{"formula": "amorphous In-Ga-Zn oxide (In:Ga:Zn = 2:1:2)", "case": "In atom (bonded to 4 O and 1 H; to 5 O without the defect; 2.06 Å from the defect) at interstitial H (charge -1; as H on metal; nearest metals Zn at 1.6 Å, In at 2.1 Å, Zn at 2.5 Å, Ga at 2.5 Å and Zn at 3.2 Å)", "xc": "LAK on r2SCAN geometries", "remark": "such values missed their lab check, which had only other elements; a learned potential made the glass; usually not the lowest form at this charge; includes a lasting rearrangement of the glass", "quadrupole coupling C_Q of ¹¹⁵In [MHz]": -184}
{"formula": "gaseous WF2Cl2", "case": "name: dichlorodifluorotungsten", "xc": "ωB97M-V//ωB97X-D3(BJ)", "electronic energy of the singlet relative to the triplet [eV]": 0.15}